Calculated properties

Calculations on Ga₂AlSbAs₂ [C222] with DFT (r2SCAN) yield a DOS within ~0.4 eV of EF of 0.327 states/eV per atom and a highest zone-center phonon frequency of the computed cell of 277.6 1/cm. With DFT (r2SCAN), we obtain for intermetallic LaZrPb [P4/nmm] a DOS within ~0.4 eV of EF of 1.090 states/eV per atom and a highest zone-center phonon frequency of the computed cell of 182.7 1/cm. Calculations on ordered WIn₀.₅Ga₀.₅O₄ [Imm2] (at a pressure of 3 GPa) with hybrid DFT (HSE06) yield a DOS within ~0.4 eV of EF of 0.298 states/eV per atom. Calculations on zirconium ruthenium aluminum carbide (Zr₆RuAlC₄) [P6̄m2] with rev-vdW-DF2 yield a DOS within ~0.4 eV of EF of 0.376 states/eV per atom. Calculations on CdSnGe₂As₄ [I4̄] with vdW-DF3-opt1 yield a DOS within ~0.4 eV of EF of 0.455 states/eV per atom. Calculations on Sc6Bi2SbS3 [C2/m] (-0.8% uniaxial strain along [010]) with DFT (r2SCAN) yield a DOS within ~0.4 eV of EF of 0.474 states/eV per atom, a strain energy of 0.455 meV/atom and a uniaxial stress σ (positive in tension) of -0.862 GPa. Calculations on intermetallic MoCuAl [P4/nmm] with DFT (r2SCAN) yield a DOS within ~0.4 eV of EF of 0.381 states/eV per atom and a highest zone-center phonon frequency of the computed cell of 308.6 1/cm. Calculations on intermetallic Ti₈Mo₂NiPt [I4/mmm] (biaxial ε∥ = +1.5%, (100) plane) with hybrid DFT (HSE06) yield a DOS within ~0.4 eV of EF of 0.980 states/eV per atom, a strain energy of 4.227 meV/atom and a direction-averaged in-plane stress σip (positive for tension) of 2.248 GPa. Calculations on titanium vanadium germanide (TiVGe) [P4/nmm] with hybrid DFT (HSE06) yield a DOS within ~0.4 eV of EF of 0.392 states/eV per atom. With BEEF-vdW, we obtain for CuO [P3m1] a DOS within ~0.4 eV of EF of 1.216 states/eV per atom. Calculations on intermetallic Ni₃AgAu₂In₆ [R3̄] (biaxial ε∥ = +4.5%, (0001) plane) with hybrid DFT (HSE06) yield a DOS within ~0.4 eV of EF of 0.383 states/eV per atom, a strain energy of 34.54 meV/atom and a direction-averaged in-plane stress σip (positive for tension) of 5.576 GPa. With rev-vdW-DF2, we obtain for indium [Im3̄m] a DOS within ~0.4 eV of EF of 0.473 states/eV per atom. With DFT-PBEsol, we obtain for barium telluride (Ba₃Te) [C2/m] a DOS within ~0.4 eV of EF of 1.329 states/eV per atom and a highest zone-center phonon frequency of the computed cell of 110.3 1/cm. With optB86b-vdW, we obtain for intermetallic Cu₉SnRh₂ [Immm] a DOS within ~0.4 eV of EF of 0.515 states/eV per atom. With WC, we obtain for hcp Li [P63/mmc] a DOS within ~0.4 eV of EF of 0.464 states/eV per atom. Calculations on Si3C [P3m1] (at 6 GPa) with WC yield a DOS within ~0.4 eV of EF of 0.217 states/eV per atom. Calculations on NbWMoMn [Imm2] with rVV10 yield a DOS within ~0.4 eV of EF of 0.571 states/eV per atom. Calculations on intermetallic AgAu₃Sn [Cm] with r2SCAN-L yield a DOS within ~0.4 eV of EF of 0.306 states/eV per atom. Calculations on CdPbGeO₄ [Pmc2₁] with AM05 yield a DOS within ~0.4 eV of EF of 0.124 states/eV per atom. With DFT-PBEsol, we obtain for intermetallic V₂Al₃Zn₃ [C222] a DOS within ~0.4 eV of EF of 0.771 states/eV per atom, a spin polarization around the Fermi energy of -2.50 %, a Voigt–Reuss–Hill shear modulus of 65.64 GPa, a Young's modulus E in the Hill approximation of 166.5 GPa, a highest zone-center phonon frequency of the computed cell of 376.9 1/cm and a maximum spin magnetic moment on a single atom of 0.566 Bohr magnetons. Calculations on Ga₃NSb₂ [F222] with hybrid DFT (HSE06) yield a DOS within ~0.4 eV of EF of 0.132 states/eV per atom. Calculations on Y₃AsS₂ [P3̄m1] with optPBE-vdW yield a DOS within ~0.4 eV of EF of 0.393 states/eV per atom. Calculations on intermetallic MgInZr₈Ag₂ [I4/mmm] with DFT (r2SCAN) yield a DOS within ~0.4 eV of EF of 0.801 states/eV per atom. With DFT-PBEsol, we obtain for intermetallic Al₄Nb₇Mo [I4/mmm] a DOS within ~0.4 eV of EF of 0.797 states/eV per atom.